Calculated properties

With r²SCAN, we obtain for Si: silicon with 1 B and 2 Zn added, and 1 Si removed, in charge state +1, structure 047710 an energy from the start of -0.53 eV.